Relaxed structures from a DFT study of these cases:
- an O vacancy with added H near the interface of amorphous HfO2 on amorphous SiO2
- an O vacancy near the interface of amorphous HfO2 on amorphous SiO2

They can include metastable forms and reference structures, such as a clean host or a free molecule. Learned potentials proposed many of the starting structures, and made any amorphous part.

A periodic cell (HHf40O149Si35, charge +3), relaxed in r2SCAN:
225
Lattice="11 0 0 0 11 0 0 0 24.3671" pbc="T T T"
Hf 8.01 7.398 0.043
O 7.031 3.708 0.124
Si 7.982 2.373 0.184
Hf 3.258 10.728 0.261
O 0.777 8.627 0.494
O 1.176 3.293 0.599
O 7.011 1.244 0.923
Hf 4.307 7.565 0.923
O 9.3 2.812 1.081
Hf 10.584 4.655 1.097
O 6.218 8.046 1.236
Hf 10.759 10.245 1.242
O 1.526 0.231 1.339
O 8.711 5.798 1.305
O 9 8.695 1.391
Hf 7.237 10.084 1.463
O 3.908 0.849 1.909
O 3.373 9.241 1.904
O 9.057 0.145 1.967
Hf 2.172 2.091 2.087
O 0.581 5.884 2.342
O 4.128 3.317 2.483
O 3.351 6.665 2.486
Hf 5.625 1.92 2.651
O 7.343 2.975 2.934
Hf 7.798 4.948 2.912
O 5.781 10.784 2.91
O 0.204 1.612 3.045
O 0.168 9.074 2.973
Hf 9.246 1.897 3.069
O 9.727 4.177 3.205
Hf 1.596 7.612 3.245
O 7.555 9.221 3.323
Hf 9.294 8.275 3.416
O 1.649 3.572 3.507
O 5.86 5.464 3.452
Hf 3.648 10.442 3.518
Hf 3.869 4.995 3.608
O 2.546 1.034 3.987
O 8.194 6.619 4.069
Hf 0.294 4.973 4.345
O 8.185 0.624 4.369
O 10.847 7.089 4.479
O 2.718 8.739 4.518
O 5.42 1.674 4.633
O 2.109 5.966 4.667
Hf 6.618 10.198 4.816
Hf 1.114 2.015 5.023
O 9.942 2.419 5.21
O 3.842 3.883 5.341
O 4.614 10.226 5.255
O 7.388 4.402 5.35
Hf 6.514 6.288 5.38
O 6.103 8.259 5.388
O 9.236 9.033 5.361
O 4.463 6.32 5.52
O 0.25 0.213 5.719
O 1.167 3.839 6
O 10.045 5.276 5.998
Hf 9.179 0.384 6.089
Hf 4.126 8.376 6.112
Hf 4.48 2.195 6.294
Hf 9.865 7.342 6.285
Hf 8.831 3.695 6.399
Hf 2.728 5.185 6.558
O 2.461 1.638 6.671
O 7.279 10.688 6.689
O 7.979 6.714 6.925
O 0.46 8.195 7.146
O 8.388 1.881 7.178
Hf 0.801 10.243 7.334
O 3.187 7.008 7.492
O 2.711 9.694 7.502
O 4.872 0.58 7.579
O 5.937 2.889 7.616
O 9.782 10.405 7.838
O 3.473 3.748 7.946
O 1.128 5.629 7.947
O 5.079 8.734 7.922
Hf 6.775 0.963 8.204
O 5.766 5.761 8.18
O 9.009 4.221 8.46
Hf 2.092 2.284 8.613
O 0.705 0.83 8.679
Hf 1.688 7.559 8.729
Hf 7.776 6.088 8.831
Hf 4.099 10.272 8.972
Hf 5.112 4.043 9.238
O 9.75 6.699 9.188
Hf 10.843 4.926 9.346
Hf 4.899 7.321 9.355
O 3.366 1.224 9.576
O 8.46 1.212 9.61
O 0.503 9.159 9.592
O 6.16 10.462 9.592
O 6.981 7.62 9.745
O 3.207 8.456 9.738
Hf 10.103 10.985 9.805
O 1.366 3.678 9.921
O 3.802 5.724 10
O 6.016 2.235 10.107
O 6.939 4.657 10.124
Hf 8.081 3.034 10.385
O 1.012 6.348 10.478
O 9.093 9.383 10.649
O 9.834 3.881 10.914
Hf 10.451 7.856 10.892
O 3.912 3.515 11.01
Hf 7.088 9.329 10.989
O 10.769 1.17 11.271
O 5.183 8.295 11.276
O 4.003 10.578 11.282
Hf 4.468 1.633 11.406
Hf 2.54 4.962 11.41
H 1.749 1.266 11.671
O 9.106 6.714 11.89
O 7.391 10.931 12.081
Si 4.245 9.264 12.207
O 2.401 1.625 12.308
O 8.219 2.372 12.373
Hf 10.333 2.623 12.518
O 0.36 8.151 12.578
O 5.685 1.75 12.929
O 0.891 4.079 12.94
Si 7.195 1.197 13.029
O 3.401 5.802 12.969
O 7.331 8.204 12.963
O 3.02 8.618 13.028
Si 8.485 7.075 13.317
O 5.3 9.74 13.377
Si 1.835 1.297 13.879
O 0.289 1.665 13.946
O 2.047 10.744 14.039
O 7.819 5.82 14.084
Si 0.11 7.672 14.098
Si 6.209 8.636 14.135
O 9.684 4.035 14.242
Si 4.314 6.008 14.3
O 5.378 7.266 14.288
O 9.511 7.813 14.341
Si 0.303 4.559 14.423
O 0.465 6.133 14.407
Si 2.428 9.247 14.425
O 7.671 0.874 14.524
O 5.09 4.596 14.513
O 2.824 2.157 14.788
O 1.105 8.538 15.007
Si 8.422 4.728 15.122
O 7.105 9.348 15.273
O 3.547 9.243 15.581
O 7.232 3.779 15.669
O 3.475 6.286 15.668
Si 7.737 10.809 15.743
O 0.739 3.929 15.82
Si 5.607 3.905 15.897
O 4.96 2.446 16.186
Si 3.415 1.987 16.307
O 9.258 10.866 16.298
O 9.197 5.398 16.354
O 3.106 0.49 16.785
O 0.326 1.463 16.843
O 6.811 0.275 16.965
Si 3.407 9.934 17.049
Si 0.925 2.964 17.126
O 5.091 4.842 17.127
Si 4.209 6.221 17.132
O 2.535 2.918 17.299
O 5.3 7.395 17.371
Si 10.054 0.66 17.482
O 4.76 9.896 17.848
Si 8.93 5.719 17.928
O 2.369 9.076 17.932
O 7.581 6.531 18.062
Si 6.216 10.402 18.179
O 9.19 1.812 18.261
O 3.096 6.476 18.275
O 0.193 3.5 18.467
O 10.164 6.588 18.462
Si 6.448 7.541 18.516
O 7.061 9.047 18.474
O 10.44 10.58 18.618
O 8.728 4.346 18.74
Si 2.596 7.863 19
Si 9.718 3.126 19.073
O 6.093 0.33 19.463
O 1.209 7.57 19.699
Si 10.666 7.229 19.851
O 5.918 7.142 20
Si 9.939 10.202 20.115
O 3.631 8.339 20.165
O 9.881 8.595 20.235
O 8.485 10.798 20.475
Si 7.079 0.554 20.694
O 9.71 2.923 20.694
O 7.247 2.143 20.813
Si 4.739 7.547 21.045
O 10.462 6.147 21.051
O 10.996 10.877 21.146
Si 8.393 2.898 21.648
O 3.991 6.263 21.699
O 6.34 0.01 22.016
O 7.841 4.359 22.06
O 5.407 8.519 22.19
O 1.046 7.51 22.529
Si 0.448 0.324 22.613
O 0.981 1.869 22.63
Si 10.679 6.575 22.598
O 5.207 4.188 22.688
O 2.6 4.1 22.799
Si 3.89 5.127 22.868
Si 6.09 9.764 22.973
O 1.749 10.279 22.988
O 8.554 2.07 23.058
O 9.434 7.444 23.106
Si 6.68 4.631 23.167
Si 1.953 2.812 23.541
Si 1.611 8.639 23.496
O 6.715 6.173 23.569
O 10.831 5.351 23.662
O 7.462 9.368 23.773
O 10.414 10.977 23.779
O 3.192 8.578 23.862
O 3.033 1.789 24.201
O 3.93 5.898 24.29
O 5.208 10.292 24.254

A periodic cell (HHf40O149Si35, charge +3), relaxed in r2SCAN:
225
Lattice="11 0 0 0 11 0 0 0 24.3671" pbc="T T T"
O 7.016 3.662 0.148
Hf 8.02 7.356 0.07
Si 7.989 2.338 0.187
Hf 3.257 10.694 0.238
O 0.772 8.595 0.474
O 1.183 3.262 0.597
O 7.021 1.196 0.908
Hf 4.321 7.548 0.91
O 9.313 2.778 1.071
Hf 10.594 4.63 1.098
Hf 10.771 10.201 1.24
O 1.536 0.192 1.332
O 8.726 5.739 1.293
O 6.234 8.028 1.262
O 9.016 8.648 1.413
Hf 7.263 10.038 1.473
O 3.92 0.809 1.882
O 3.375 9.202 1.889
O 9.078 0.119 1.964
Hf 2.189 2.058 2.071
O 4.147 3.278 2.442
O 0.584 5.864 2.352
O 3.374 6.638 2.474
Hf 5.647 1.876 2.584
O 7.367 2.918 2.915
Hf 7.807 4.891 2.911
O 5.802 10.74 2.877
O 0.239 1.579 3.043
O 0.199 9.029 2.975
Hf 9.281 1.868 3.065
O 9.752 4.138 3.203
Hf 1.629 7.57 3.253
O 5.865 5.434 3.42
O 7.614 9.22 3.357
O 1.686 3.549 3.489
Hf 9.334 8.239 3.451
Hf 3.665 10.407 3.498
Hf 3.877 4.945 3.576
O 2.588 1.016 3.976
O 8.208 6.596 4.02
O 8.239 0.599 4.377
Hf 0.314 4.938 4.355
O 10.88 7.045 4.528
O 2.744 8.714 4.513
O 5.476 1.622 4.573
O 2.145 5.929 4.651
Hf 6.633 10.206 4.808
Hf 1.15 1.99 5.017
O 9.991 2.395 5.203
O 4.633 10.222 5.231
O 3.894 3.866 5.316
O 7.43 4.391 5.28
Hf 6.539 6.297 5.324
O 6.123 8.261 5.365
O 9.324 8.977 5.407
O 4.5 6.308 5.552
O 0.324 0.172 5.753
O 1.215 3.817 5.981
O 10.064 5.223 6.027
Hf 9.252 0.307 6.07
Hf 4.143 8.38 6.124
Hf 4.52 2.146 6.212
Hf 8.828 3.648 6.381
Hf 9.924 7.287 6.358
O 2.511 1.639 6.64
Hf 2.777 5.178 6.556
O 7.351 10.622 6.674
O 7.963 6.658 6.909
O 8.482 1.807 7.17
O 0.555 8.096 7.22
Hf 0.906 10.124 7.32
O 2.845 9.809 7.365
O 4.971 0.582 7.519
O 6.046 2.86 7.473
O 3.167 7.026 7.487
O 9.838 10.307 7.83
O 3.523 3.734 7.919
O 5.118 8.703 7.933
O 1.17 5.532 7.968
Hf 6.857 0.923 8.175
O 5.694 5.743 8.268
O 9.005 4.143 8.447
Hf 2.125 2.245 8.578
O 0.819 0.682 8.741
Hf 7.749 6.07 8.834
Hf 1.762 7.392 8.914
Hf 4.163 10.317 8.933
Hf 5.246 3.901 9.083
O 9.723 6.628 9.115
Hf 10.845 4.83 9.3
Hf 4.847 7.333 9.373
O 3.5 1.304 9.506
O 8.581 1.14 9.602
O 0.492 9.013 9.647
O 6.214 10.44 9.552
O 3.195 8.614 9.665
Hf 10.134 10.824 9.734
O 6.951 7.577 9.783
O 1.389 3.6 9.898
O 6.14 2.187 9.992
O 3.35 6.051 10.001
O 7.005 4.602 10.091
Hf 8.107 2.951 10.369
O 0.836 6.2 10.543
O 9.057 9.305 10.612
O 4.093 3.697 10.807
O 9.922 3.726 10.89
Hf 10.363 7.728 10.88
Hf 7.063 9.326 10.993
O 5.133 8.341 11.256
O 4.019 10.664 11.257
Hf 4.351 1.739 11.431
Hf 2.531 4.883 11.41
O 10.657 0.982 11.46
O 9.016 6.634 11.925
H 0.183 0.458 12.083
O 7.43 10.919 12.084
Si 4.21 9.338 12.175
O 2.642 2.132 12.374
O 8.226 2.386 12.394
O 0.318 8.081 12.528
Hf 10.298 2.771 12.648
O 5.695 1.772 12.853
Si 7.185 1.195 13.006
O 0.796 4.245 13.022
O 3.39 5.748 12.977
O 7.266 8.193 12.965
O 2.966 8.688 12.969
Si 8.423 7.079 13.341
O 5.268 9.766 13.363
Si 2.026 1.541 13.766
O 0.423 1.715 13.831
O 2.285 10.957 13.799
Si 0.066 7.781 14.087
Si 6.151 8.65 14.136
O 7.769 5.858 14.171
O 9.659 4.094 14.299
Si 4.275 5.999 14.318
O 5.309 7.288 14.299
O 9.46 7.88 14.304
Si 2.393 9.443 14.314
O 7.617 0.896 14.521
Si 0.28 4.71 14.525
O 5.072 4.601 14.574
O 0.447 6.288 14.588
O 2.784 2.303 14.94
O 0.984 8.857 14.851
Si 8.368 4.754 15.192
O 7.055 9.372 15.268
O 3.436 9.334 15.534
O 7.198 3.792 15.742
O 3.427 6.283 15.684
Si 7.704 10.828 15.738
O 0.717 4.009 15.883
Si 5.567 3.913 15.968
O 4.929 2.46 16.31
O 9.236 10.901 16.271
Si 3.367 2.038 16.427
O 9.189 5.397 16.401
O 3.02 0.53 16.849
O 0.267 1.53 16.842
O 6.819 0.296 16.988
Si 3.347 9.969 17.03
Si 0.881 3.014 17.174
O 5.046 4.865 17.181
Si 4.154 6.234 17.151
O 2.48 2.958 17.427
O 5.24 7.414 17.381
Si 10.007 0.7 17.473
O 4.742 9.921 17.751
O 2.353 9.083 17.934
Si 8.893 5.741 17.966
O 7.545 6.562 18.028
O 9.127 1.844 18.25
Si 6.176 10.416 18.171
O 3.04 6.484 18.292
O 0.12 3.542 18.5
O 10.13 6.61 18.483
Si 6.402 7.55 18.511
O 7.005 9.058 18.49
O 10.397 10.616 18.606
O 8.66 4.379 18.788
Si 2.568 7.88 19.014
Si 9.648 3.145 19.087
O 6.022 0.325 19.469
O 1.175 7.622 19.715
Si 10.636 7.254 19.867
O 5.894 7.116 19.992
Si 9.899 10.222 20.103
O 3.621 8.336 20.173
O 9.835 8.616 20.233
O 8.443 10.822 20.445
Si 7.026 0.547 20.691
O 9.653 2.906 20.7
O 7.18 2.137 20.836
O 10.44 6.152 21.049
Si 4.724 7.522 21.046
O 10.957 10.88 21.142
Si 8.345 2.879 21.659
O 3.975 6.234 21.688
O 6.323 10.966 22.015
O 7.814 4.342 22.093
O 5.41 8.471 22.199
O 1.046 7.476 22.519
Si 0.431 0.302 22.61
O 0.967 1.845 22.627
Si 10.677 6.548 22.602
O 5.187 4.166 22.714
O 2.585 4.074 22.787
Si 3.869 5.107 22.866
Si 6.096 9.719 22.978
O 1.735 10.251 22.966
O 8.536 2.038 23.055
O 9.432 7.409 23.122
Si 6.656 4.604 23.205
Si 1.947 2.783 23.532
Si 1.608 8.612 23.48
O 6.689 6.141 23.627
O 10.841 5.319 23.656
O 3.188 8.557 23.845
O 7.469 9.327 23.777
O 10.41 10.949 23.786
O 3.03 1.756 24.181
O 3.896 5.886 24.282
O 5.206 10.241 24.254

A periodic cell (HHf40O149Si35, charge +3), relaxed in r2SCAN:
225
Lattice="11 0 0 0 11 0 0 0 24.3671" pbc="T T T"
Hf 8.033 7.344 0.074
Si 7.993 2.331 0.2
O 7.021 3.655 0.16
Hf 3.267 10.687 0.242
O 0.782 8.587 0.479
O 1.199 3.242 0.604
O 7.024 1.189 0.919
Hf 4.336 7.54 0.905
O 9.32 2.767 1.083
Hf 10.613 4.614 1.097
Hf 10.781 10.198 1.244
O 1.55 0.185 1.335
O 8.743 5.728 1.302
O 6.248 8.016 1.265
O 9.031 8.637 1.41
Hf 7.264 10.025 1.468
O 3.924 0.802 1.896
O 3.376 9.188 1.892
O 9.08 0.103 1.961
Hf 2.192 2.044 2.091
O 0.607 5.848 2.341
O 4.158 3.274 2.464
O 3.404 6.627 2.474
Hf 5.654 1.866 2.601
O 7.376 2.91 2.931
Hf 7.839 4.878 2.921
O 5.807 10.723 2.875
O 0.213 9.03 2.974
O 0.242 1.533 3.056
Hf 9.287 1.845 3.07
O 9.772 4.119 3.212
Hf 1.648 7.567 3.239
O 7.617 9.194 3.346
O 5.904 5.424 3.438
Hf 9.352 8.237 3.445
O 1.666 3.517 3.497
Hf 3.67 10.392 3.503
Hf 3.919 4.952 3.591
O 2.604 1.007 4.012
O 8.245 6.581 4.045
Hf 0.342 4.934 4.346
O 8.244 0.576 4.375
O 10.905 7.048 4.51
O 2.758 8.692 4.508
O 5.476 1.598 4.584
O 2.171 5.917 4.638
Hf 6.643 10.176 4.797
Hf 1.147 1.969 5.04
O 9.999 2.363 5.211
O 4.644 10.187 5.225
O 3.884 3.84 5.318
O 7.457 4.37 5.324
Hf 6.574 6.272 5.346
O 6.145 8.233 5.375
O 9.326 8.982 5.407
O 4.531 6.268 5.554
O 0.322 0.159 5.798
O 1.216 3.812 5.983
O 10.094 5.226 6.012
Hf 9.248 0.296 6.08
Hf 4.16 8.35 6.122
Hf 4.483 2.113 6.209
Hf 9.931 7.278 6.332
Hf 8.885 3.631 6.39
Hf 2.788 5.159 6.555
O 2.479 1.642 6.69
O 7.349 10.585 6.665
O 7.996 6.623 6.938
O 8.426 1.808 7.138
O 0.522 8.096 7.225
O 3.165 7.014 7.447
O 2.809 9.743 7.402
Hf 0.876 10.121 7.395
O 4.91 0.52 7.48
O 5.974 2.814 7.492
O 5.115 8.675 7.932
O 9.835 10.39 7.894
O 3.51 3.759 7.955
O 1.176 5.556 7.959
Hf 6.798 0.889 8.12
O 5.729 5.739 8.323
O 9.168 4.046 8.466
Hf 2.137 2.276 8.626
O 0.854 0.701 8.804
Hf 7.779 6.055 8.872
Hf 1.804 7.423 8.886
Hf 4.133 10.309 8.944
Hf 5.28 3.882 9.119
O 9.731 6.647 9.173
Hf 10.884 4.884 9.285
Hf 4.903 7.346 9.406
O 8.36 0.962 9.507
O 3.535 1.318 9.503
O 6.153 10.412 9.54
O 0.543 9.049 9.611
O 3.238 8.587 9.706
Hf 10.111 0.01 9.775
O 7.014 7.584 9.808
O 1.331 3.625 9.964
O 7.112 4.501 10.027
O 3.407 6.04 9.975
O 6.168 2.181 10.051
Hf 8.182 2.785 10.386
O 0.899 6.274 10.533
O 9.129 9.417 10.69
O 4.086 3.687 10.821
O 10.208 1.782 10.888
Hf 10.431 7.834 10.858
Hf 7.099 9.385 10.977
O 9.673 4.291 11.124
O 5.193 8.354 11.279
O 4.011 10.652 11.261
Hf 2.549 4.928 11.384
Hf 4.357 1.724 11.451
H 9.334 5.14 11.541
O 9.071 6.667 11.945
O 7.375 10.989 12.073
Si 4.235 9.335 12.183
O 2.614 2.046 12.329
O 8.16 2.443 12.456
O 0.342 8.111 12.538
Hf 10.295 2.768 12.611
O 5.639 1.787 12.928
Si 7.141 1.238 13.048
O 3.381 5.793 12.951
O 7.306 8.239 12.963
O 3.013 8.644 12.98
O 0.811 4.178 13.054
Si 8.452 7.124 13.359
O 5.278 9.785 13.377
O 0.342 1.511 13.616
Si 1.96 1.442 13.69
O 2.354 10.902 13.835
Si 0.096 7.781 14.092
Si 6.164 8.662 14.129
O 7.785 5.89 14.158
O 9.643 4.104 14.291
Si 4.275 6.027 14.286
O 5.335 7.291 14.267
O 9.492 7.909 14.323
Si 2.45 9.389 14.335
O 7.602 0.881 14.54
O 5.056 4.618 14.511
Si 0.262 4.691 14.527
O 0.444 6.268 14.551
O 2.598 2.276 14.9
O 1.043 8.809 14.881
Si 8.35 4.758 15.173
O 7.053 9.354 15.287
O 3.494 9.275 15.558
O 7.165 3.79 15.686
O 3.432 6.303 15.654
Si 7.673 10.819 15.758
Si 5.531 3.907 15.897
O 0.668 4.01 15.903
O 4.853 2.459 16.174
Si 3.299 2.015 16.339
O 9.194 10.881 16.313
O 9.151 5.388 16.403
O 3.012 0.499 16.779
O 0.227 1.519 16.826
O 6.749 0.291 16.979
Si 3.343 9.948 17.034
O 5.028 4.848 17.128
Si 4.155 6.232 17.123
Si 0.858 2.996 17.172
O 2.46 2.923 17.391
O 5.247 7.406 17.365
Si 9.987 0.687 17.491
O 4.693 9.924 17.843
O 2.326 9.069 17.923
Si 8.879 5.725 17.972
O 7.54 6.555 18.053
Si 6.148 10.418 18.19
O 9.114 1.826 18.28
O 3.045 6.478 18.268
O 0.119 3.512 18.514
O 10.124 6.588 18.482
Si 6.394 7.55 18.508
O 6.992 9.061 18.48
O 10.404 10.607 18.618
O 8.657 4.362 18.795
Si 2.56 7.866 19
Si 9.646 3.131 19.104
O 6.039 0.331 19.485
O 1.174 7.585 19.706
Si 10.635 7.232 19.864
O 5.881 7.121 19.987
Si 9.907 10.206 20.113
O 3.602 8.323 20.171
O 9.844 8.598 20.235
O 8.452 10.804 20.466
Si 7.041 0.54 20.708
O 9.664 2.905 20.718
O 7.196 2.13 20.854
Si 4.711 7.519 21.043
O 10.444 6.134 21.052
O 10.968 10.863 21.149
Si 8.357 2.875 21.677
O 3.976 6.224 21.689
O 6.33 10.961 22.03
O 7.825 4.338 22.11
O 5.402 8.469 22.195
O 1.053 7.467 22.521
Si 0.443 0.292 22.613
O 0.979 1.835 22.631
Si 10.687 6.533 22.602
O 5.196 4.16 22.718
O 2.595 4.062 22.793
Si 3.875 5.098 22.868
Si 6.101 9.706 22.98
O 1.745 10.242 22.972
O 8.546 2.031 23.07
O 9.442 7.391 23.125
Si 6.662 4.597 23.217
Si 1.964 2.767 23.536
Si 1.616 8.602 23.483
O 6.692 6.134 23.639
O 10.855 5.304 23.657
O 3.197 8.55 23.846
O 7.476 9.309 23.773
O 10.421 10.944 23.79
O 3.051 1.739 24.175
O 3.902 5.88 24.282
O 5.22 10.221 24.268

A periodic cell (HHf40O149Si35, charge +3), relaxed in r2SCAN:
225
Lattice="11 0 0 0 11 0 0 0 24.3671" pbc="T T T"
Hf 7.982 7.346 0.025
Si 7.967 2.303 0.148
O 7.002 3.63 0.127
Hf 3.2 10.685 0.227
O 0.668 8.58 0.421
O 1.121 3.26 0.561
O 7.002 1.171 0.898
Hf 4.275 7.54 0.886
O 9.292 2.752 1.017
Hf 10.553 4.653 1.082
O 8.683 5.734 1.235
O 6.192 8.023 1.218
Hf 10.724 10.183 1.215
O 1.488 0.174 1.324
O 8.975 8.621 1.407
Hf 7.25 10.022 1.482
O 3.875 0.79 1.857
O 3.317 9.181 1.911
O 9.058 0.108 1.966
Hf 2.155 2.062 2.017
O 0.531 5.898 2.35
O 4.121 3.251 2.36
Hf 5.619 1.847 2.516
O 3.333 6.632 2.46
O 7.329 2.911 2.865
Hf 7.74 4.889 2.853
O 5.747 10.701 2.853
O 0.22 1.654 2.985
Hf 9.243 1.887 3.032
O 0.178 9.021 2.958
O 9.71 4.164 3.146
Hf 1.631 7.589 3.273
O 1.702 3.603 3.428
O 5.79 5.431 3.37
O 7.591 9.223 3.362
Hf 3.794 4.886 3.51
Hf 9.316 8.234 3.458
Hf 3.636 10.404 3.501
O 2.578 1.048 3.949
O 8.152 6.601 3.938
O 8.19 0.622 4.346
Hf 0.267 4.972 4.338
O 5.473 1.576 4.509
O 2.127 5.93 4.639
O 10.862 7.061 4.558
O 2.728 8.72 4.563
Hf 6.598 10.229 4.789
Hf 1.101 2.04 4.929
O 9.94 2.466 5.136
O 7.379 4.411 5.175
O 3.865 3.822 5.255
Hf 6.499 6.309 5.252
O 4.585 10.251 5.271
O 6.078 8.282 5.364
O 9.243 8.935 5.423
O 0.222 0.223 5.519
O 4.471 6.318 5.608
O 1.208 3.822 5.954
O 10.001 5.231 5.984
Hf 9.197 0.33 6.058
Hf 4.47 2.056 6.12
Hf 4.163 8.386 6.205
Hf 8.753 3.674 6.313
Hf 9.897 7.303 6.399
Hf 2.784 5.187 6.532
O 2.386 1.456 6.586
O 7.329 10.61 6.654
O 7.882 6.613 6.873
O 8.443 1.841 7.129
O 0.488 8.365 7.103
Hf 0.957 10.401 7.143
O 6.017 2.79 7.282
O 2.76 9.591 7.511
O 4.874 0.569 7.561
O 1.062 5.832 7.719
O 3.301 6.919 7.687
O 3.541 3.698 7.815
O 9.981 10.48 7.782
O 5.095 8.722 8.021
Hf 6.831 0.931 8.158
O 9.01 4.194 8.372
O 5.628 5.748 8.371
Hf 2.205 2.22 8.511
Hf 1.671 7.698 8.638
O 0.967 0.637 8.757
Hf 7.681 6.122 8.838
Hf 5.338 3.808 8.979
O 9.663 6.83 8.96
Hf 10.858 4.918 9.088
Hf 4.149 10.328 9.058
O 1.098 3.497 9.417
O 8.598 1.105 9.517
Hf 4.778 7.327 9.462
O 3.548 1.331 9.579
O 6.19 10.476 9.563
O 6.315 2.197 9.823
O 6.882 7.625 9.787
O 3.147 8.559 9.785
O 0.461 9.091 9.751
Hf 10.262 10.949 9.801
O 7.06 4.582 10.024
Hf 8.252 2.98 10.226
O 0.861 6.386 10.265
O 4.215 3.695 10.62
O 9.087 9.391 10.642
H 3.826 5.041 10.718
O 3.49 6.027 10.689
Hf 10.293 7.748 10.733
O 9.932 4.041 10.853
Hf 7.081 9.389 10.975
O 10.706 1.259 11.268
O 5.129 8.462 11.302
O 4.04 10.761 11.328
Hf 4.276 1.888 11.488
O 8.848 6.708 11.7
Hf 1.965 5.986 12.12
O 7.38 10.94 12.131
Si 4.221 9.445 12.242
O 8.323 2.416 12.271
Hf 10.386 2.77 12.417
O 2.649 2.174 12.507
O 0.504 7.378 12.531
O 5.771 1.929 12.777
O 7.16 8.199 12.942
O 2.883 8.822 12.921
Si 7.238 1.308 12.95
O 0.838 4.51 13.075
Si 8.295 7.034 13.16
O 3.243 6.203 13.537
O 5.203 9.819 13.502
O 1.782 10.979 13.651
Si 1.927 1.568 13.827
O 0.429 2.143 13.964
O 7.703 5.788 13.983
O 9.434 7.792 14.042
Si 0.013 7.553 14.118
Si 6.212 8.773 14.206
Si 2.162 9.548 14.223
O 9.64 4.144 14.4
O 7.701 1.065 14.479
Si 0.229 4.607 14.661
Si 4.315 6.236 14.748
O 5.409 7.453 14.66
O 0.816 8.794 14.685
O 5.009 4.768 14.803
O 0.37 6.205 14.904
O 2.852 1.912 15.075
Si 8.319 4.846 15.159
O 7.274 9.514 15.161
O 3.131 9.58 15.483
Si 7.9 10.961 15.648
O 7.203 3.852 15.756
O 0.725 3.943 16.018
Si 5.599 3.939 16.086
O 3.54 6.441 16.148
O 9.458 10.972 16.102
O 5.021 2.447 16.305
O 8.919 5.746 16.347
Si 3.5 1.943 16.548
O 0.502 1.416 16.927
O 7.119 0.33 17.002
Si 3.526 9.949 17.003
O 5.107 9.751 17.101
O 3.317 0.522 17.27
Si 1.022 2.933 17.273
Si 10.158 0.634 17.424
O 2.627 2.975 17.443
O 5.127 4.755 17.418
Si 4.309 6.158 17.555
O 5.458 7.262 17.751
Si 9.002 5.769 17.973
O 2.749 9.001 18.033
Si 6.316 10.332 17.975
O 9.268 1.766 18.186
O 10.356 6.529 18.396
O 8.853 4.276 18.529
O 7.159 9.043 18.487
O 10.406 10.49 18.54
O 0.29 3.379 18.644
O 7.794 6.539 18.64
O 3.227 6.413 18.723
Si 6.609 7.56 18.83
Si 9.743 3.056 19.05
Si 2.712 7.893 19.214
O 5.913 0.159 19.295
O 1.215 7.77 19.714
Si 10.712 7.24 19.808
Si 9.846 10.152 20.032
O 9.801 8.541 20.159
O 6.038 7.327 20.324
O 8.375 10.755 20.318
O 3.658 8.406 20.437
Si 6.911 0.398 20.544
O 9.531 2.842 20.647
O 7.055 1.986 20.76
O 10.495 6.133 20.987
O 10.851 10.843 21.111
Si 4.744 7.53 21.27
Si 8.206 2.765 21.578
O 3.982 6.176 21.72
O 6.208 10.747 21.84
O 7.67 4.231 21.995
O 1.013 7.474 22.485
Si 0.352 0.285 22.568
O 0.896 1.83 22.577
Si 10.646 6.54 22.553
O 5.331 8.343 22.56
O 2.517 4.056 22.765
O 5.113 4.091 22.778
Si 3.815 5.057 22.895
O 1.665 10.247 22.927
O 8.428 1.963 22.996
O 9.372 7.385 23.043
Si 6.057 9.714 23.037
Si 6.605 4.545 23.181
Si 1.864 2.766 23.497
Si 1.536 8.62 23.452
O 10.805 5.329 23.628
O 6.687 6.082 23.588
O 7.463 9.382 23.796
O 10.352 10.956 23.768
O 3.103 8.579 23.872
O 2.948 1.743 24.162
O 3.834 5.86 24.298
O 5.171 10.338 24.256
